Formula & Symmetry & System & Functional & Remark & Result \\
\hline
single gas-phase pair of neutral N and Br atoms & - & most stable electronic state found, plus sign indicates excess positive charge on the Br side & scalar-relativistic r2SCAN & - & μ at 1.5 Å separation 2.02 D; μ at 1.6 Å separation 1.82 D \\
a free-standing (101) film of 8 cation layers cut from polar orthorhombic (Pca21) HfO2 & - & polar axis c, at +1.5% biaxial strain, with 1 × (OH⁻ added on the positive face and H⁺ added on the negative face) per 37 Å² cell & r2SCAN+rVV10 & not checked against measurements & mean bond length of oxygen with 2 cation neighbours on the positively polarised face 1.97 Å; mean QTAIM charge of O with 2 nearest-neighbour cations at the polarisation's positive face -1.23 e; mean bond length of oxygen with 3 cation neighbours on the positively polarised face 2.11 Å; mean QTAIM charge of O with 3 nearest-neighbour cations at the polarisation's positive face -1.30 e; d_avg(OH–cation) for 1-coordinate OH at the positive polar surface 1.93 Å; average QTAIM charge of OH with 1 cation neighbor at the surface with positive polarization charge -0.63 e \\
bare W(110) & - & WCl5 adsorbed on a full inhibitor layer of butanethiol (bound by BuSH → C4H9* + S* + ½ H2; 2.7 per nm²), less one molecule per cell,, 1.48 nm² cell, gas at 10 Pa & transition-state theory on r2SCAN+rVV10 & not checked against measurements; with estimated vibrations & log10 of the equilibrium site occupancy (fraction of sites) by the intact molecule at 400 °C, neglecting reactions 0.0 \\
the gas-phase dissociative ionization e⁻ + CrO2H2 → Cr(O)H2 + O⁺ + 2 e⁻ & - & - & ωB97M-V//ωB97X-D3(BJ) & not checked against measurements; unsure, as CCSD(T) disagrees; the double hybrid and the other functionals disagree & thermochemical threshold at 0 K 18.22 eV \\
gaseous Ta(OMe)2 & - & name: dimethoxotantalum & binary-encounter-Bethe (BEB) theory on Hartree-Fock orbitals with an ωB97M-V threshold & not checked against measurements; Hartree-Fock's electronic state may differ from DFT's; a ground state's spin is unsure & peak total electron-impact ionisation cross-section 13.8 Å²; electron energy at the ionization cross section maximum 74 eV \\
the aqueous cleavage of the Si-C bond of Si(OH)3-CH2OH (a cluster model of a low-k film, as made or after a plasma) by F⁻ & - & 3 further explicit waters, etchant at 1 mol/L, associative path & DLPNO-CCSD(T)/CBS//B3LYP-D4 plus ωB97M-V/SMD solvation & this method missed its lab check; the change with temperature is unreliable & log10 of the Eyring rate constant per bond (s⁻¹) at 80 °C and 1 M etchant -9.6 \\
bare Cu(111) & - & N atom (bonded to 2 F, and to 2 Cu of the surface) of intact adsorbed NF2, coverage 1.14 per nm² & PBEsol ΔSCF on r2SCAN+rVV10 geometries & not checked against measurements & work-function-corrected N 1s binding energy shift vs. N with 3 bonded H neighbours in NH₃ vapour (Φ of the adsorbate-free surface added) 0.23 eV \\
gaseous AlCl2(NEt2)⁻ & - & doublet, anion of: dichloro(diethylamido)aluminium & ωB97X-D3(BJ) & - & zero-point vibrational energy (ZPVE) 3.856 eV \\
gaseous CH3C(CH2)CH3 & - & 10 Pa in 100 Pa of N2 & unimolecular rate theory on CCSD(T)//PBE0-D3(BJ) & the same calculation in ωB97M-V missed its lab check on main-group rates; faster routes may be missing & log10(k_max / s⁻¹) for total one-step unimolecular decomposition at 100 °C, with k_max an upper bound -34.3; log10(k_max / s⁻¹) for total one-step unimolecular decomposition at 200 °C, with k_max an upper bound -23.3; log10(k_max / s⁻¹) for total one-step unimolecular decomposition at 300 °C, with k_max an upper bound -16.2; log10(k_max / s⁻¹) for total one-step unimolecular decomposition at 400 °C, with k_max an upper bound -11.1; lower-limit temperature for total one-step unimolecular decomposition at 0.01 s⁻¹ 705 °C \\
bare ruthenium(0001) & - & reaction Ru(EtCp)(NC4H4) → Ru(EtCp)* + NC4H4* (Ru(EtCp)(NC4H4) = (ethylcyclopentadienyl)(pyrrolyl)ruthenium) at a full inhibitor layer of bis(dimethylamino)dimethylsilane (bound by SiMe2(NMe2)2 → SiC6H17N2* + ½ H2; 1.9 per nm²), less one molecule per cell,, 1.57 nm² surface unit cell & optB88-vdW//r2SCAN+rVV10 & not checked against measurements; an unconfirmed saddle & apparent barrier (transition state vs. separated reactants) -0.20 eV; Ea from the adsorbed state 1.37 eV; shift of the transition-state energy by the inhibitor, inhibited less uninhibited surface, each at its best site 2.95 eV \\
surface vacancy in fcc Ir(100) & - & unreconstructed surface, larger 175-site supercell & r²SCAN & not checked against measurements & formation energy referenced to the bulk 0.69 eV \\
Au & Fm3̄m & substitutional Ge impurity & RPBE & the same calculation in PBEsol missed its lab check & relaxation volume 0.9 Å3; dE_f/dε for biaxial strain in the (111) plane, tension positive -4 meV/%; strain derivative of the defect formation energy under uniaxial tension along [100] -1 meV/% \\
clean C54-TiSi₂(001) & - & reaction EtOH → OEt* + H* (by O-H scission; EtOH = ethanol), surface cell area 1.57 nm², p = 10 Pa & transition-state theory on optB88-vdW//r2SCAN+rVV10 & r2SCAN+rVV10 missed its lab check on sticking probabilities; the slab has a lower form & Arrhenius activation energy for reaction from the adsorbed state (250 °C) 0.34 eV; log10 of the first-order rate constant for reaction of the adsorbed species, in s⁻¹, at 250 °C 9.7; log10 of the reactive uptake coefficient at 250 °C 0.0 \\
substitutional chlorine impurity (Cl_O) in amorphous In-Ga-Zn-O of composition In:Ga:Zn = 5:1:3 & - & where the host O had bonds of 1.99 Å to Zn and 2.05 and 2.09 Å to In, Fermi level at the bottom of the conduction band, with respect to 1/2 Cl₂ and 1/2 O₂ & HSE06 & a learned potential made the glass; not checked against measurements; one site in one model & energy of formation for charge state +1 0.99 eV \\
amorphous Ta₂O₅ with 4.7×10¹⁴ OH/cm² & - & tricarbonyl(trimethylenemethane)ruthenium adsorbed on a full inhibitor layer of bis(dimethylamino)dimethylsilane (bound by SiMe2(NMe2)2 + H* → SiC4H12N* + C2H7N; 3.1 per nm²), 1.27 nm² surface unit cell & r2SCAN+rVV10 & one patch of a glass that a learned potential made; the slab has a lower form & min. d(H···H) between adsorbate and inhibitor 2.20 Å; height of the precursor's Ru relative to the undisturbed layer's topmost non-H atom 2.0 Å; net QTAIM (Bader) charge of the adsorbed species -0.01 e \\
isolated Cr atom on substrate-free 1H-MoSe₂ single layer with a through-thickness Se divacancy, one Se atom missing from each face at the same lateral site & - & - & RPBE on r2SCAN+rVV10 geometries & the same calculation in r2SCAN+rVV10 missed its lab check & Eb at the lowest-energy site, relative to the free atom (positive = bound) 1.96 eV; saddle-point energy for passing through, measured from the free-atom limit -0.07 eV; ΔE_min (ref. adatom on pristine sheet) -1.31 eV; relative energy of the pass-through transition state (zero: adatom on pristine sheet) 0.58 eV \\
an isolated pair of neutral K and Re atoms & - & lowest electronic state found, relative to the separate atoms & scalar-relativistic PBE0 & not checked against measurements; lacks spin-orbit coupling, which matters here & interatomic potential energy U(r) at r = 1.6 Å 11.79 eV; interatomic potential energy U(r) at r = 1.8 Å 5.498 eV; interatomic potential energy U(r) at r = 2 Å 3.008 eV; interatomic potential energy U(r) at r = 2.2 Å 1.533 eV; interatomic potential energy U(r) at r = 2.4 Å 0.671 eV; interatomic potential energy U(r) at r = 2.6 Å 0.160 eV \\
B20 PtAl & P213 & r2SCAN structure & r2SCAN with spin–orbit coupling & - & mean Fermi velocity vF 5.44 ×10⁵ m/s \\
HfO₂ on Si(110) with an interfacial SiO₂ layer & - & O atom (bonded to 2 Si at 1.61 to 1.67 Å with an angle of 139°; 3.3 Å from the defect's centre; 0.7 Å into the amorphous SiO2 from the Si/SiO2 interface at the channel's upper face) at a Si dangling bond (backed by three Si, a centre of the Pb family) (charge 0; spin moment 1 μB; 0.8 Å into the Si from the Si/SiO2 interface at the channel's upper face) in a stack & PBEsol ΔSCF on HSE06 geometries & atoms' shifts narrowly missed their lab check; one small model of the interface; the mean of any spin-split line & shift in the oxygen 1s binding energy from its average in the interior of the amorphous SiO₂ on the channel's upper face in the structure without the defect -0.43 eV \\
gaseous MoCl2(OMe)⁻ & - & quintet, anion of: dichloro(methoxo)molybdenum & r2SCAN-D4//ωB97X-D3(BJ) & - & ΔE_elec(triplet − quintet) 0.55 eV \\
Ta4N3 & I4/mmm & Mo on Ta's site, an ordered alloy, the lowest of the inequivalent sites, rich limits set by the pure elements or spontaneous vacancies, ignoring other compounds & RPBE on r2SCAN geometries & not checked against measurements & defect formation energy of dissolved Mo, Ta-rich chemical potentials, bulk Mo reference 0.67 eV; defect formation energy of dissolved Mo, N-rich chemical potentials, bulk Mo reference 0.59 eV \\
gas-phase reaction CoCp(C2H4)(CO) → CoCp(CO) + C2H4 & - & - & r2SCAN-D4//PBE0-D3(BJ) & this method missed its lab check & reaction enthalpy for bond cleavage at 298 K 139.0 kJ mol⁻¹ \\
Ti & P63/mmc & N trapped at a vacancy, vacancies in equilibrium, under 1 bar each of NH3 and H2, if no compound forms & PBEsol on rescaled r2SCAN geometries & not checked against measurements; a site further from the vacancy may bind it more; beyond the dilute limit, so only a formal value & log₁₀ ceq (dissolved N atoms per host atom, T = 100 °C) 14.5; log₁₀ ceq (dissolved N atoms per host atom, T = 400 °C) 8.9; log₁₀ ceq (dissolved N atoms per host atom, T = 800 °C) 6.5 \\
gaseous SeI & - & name: selenium monoiodide & ωB97X-D3(BJ) & - & distance between Se and I 2.425 Å \\
H₂O on a single free h-BN sheet & - & molecularly adsorbed at 0.74 per nm² & ωB97M-V//r2SCAN+rVV10 & not checked against measurements & binding energy to the surface (negative if bound) -0.14 eV \\
Br-exchanged Si(111):H (one H per top Si atom) with 7.8 H per nm² converted to Br & - & surface unit cell of 1.15 nm² & r2SCAN+rVV10 & this method missed its lab check on level shifts & vacuum level shift relative to the unmodified surface, referenced to the electrostatic potential deep in the slab 0.78 eV \\
Pt & Fm3̄m & cleavage along a (111) plane doped with Si at Pt sites, silicon sheet concentration 3.72/nm², equivalent to 1 in every 4 primitive planar cells, neutral supercell, split at an interlayer distance of 2.27 Å & r2SCAN+rVV10 on r2SCAN geometries & not checked against measurements & relaxed cleavage energy (sum over both faces) 3.75 J m⁻² \\
freestanding ZrO₂ membrane with (100) faces and 8 cation layers, derived from the tetragonal P42/nmc polymorph & - & indexed in a 3.6 × 3.6 × 5.2 Å basis, double-sided replacement of oxygen with NH, 1 per side per 37 Å² cell & r2SCAN+rVV10 & not checked against measurements; it may have no barrier to the lower form; rough, as the bare film leaves this phase; only metastable & reaction energy relative to the bare film per O replaced by NH, with NH₃ consumed and H₂O released (negative if favorable) 1.562 eV \\
Pca2₁ HfO₂ with 6.25% Si on the cation sites & - & (111) epitaxial film, biaxial strain of 0%, alloy modelled by one Hf₃₀Si₂O₆₄ SQS, spatially uniform switching via a tetragonal structure & HSE06 on r2SCAN+rVV10 geometries & the tetragonal structure is distorted & calculated electronic band gap (at the transition state) 6.01 eV \\
intermetallic Mo₃Al & Pm3̄n & interstitial O atom, ground-state site, O source: H₂O, by-product: H₂ & r2SCAN+rVV10 on rescaled r2SCAN geometries & not checked against measurements & heat of solution without zero-point correction 2.36 eV; impurity solution energy after r2SCAN zero-point correction 2.17 eV \\
cubic SrTiO3 & Pm-3m & interstitial Co, in the growth that favours it most, with chemical potentials relative to the elements of 0 eV for Co & r2SCAN with HSE06 band edges + a hydrogenic model with r2SCAN's band mass & a lower state may be missing; not checked against measurements & E_form at the VBM (q = 0) 4.24 eV \\
Al₂SiO₅ (amorphous) & - & reaction Si-O + H2O → Si-OH + H-O of one molecule with one Si-O bond, scission of a representative 1.61 Å bond, with 4 O around the attacked silicon and 2 Si subtending 144° at the leaving oxygen & PBE0-D3(BJ) on r2SCAN+rVV10 geometries & a learned potential made the glass & calculated electronic gap of the cell at k = 0 before the gas molecule enters 6.62 eV; calculated Γ-point band gap of the supercell in the pre-reaction complex 6.49 eV; calculated cell bandgap at the Γ point after the reaction 6.60 eV \\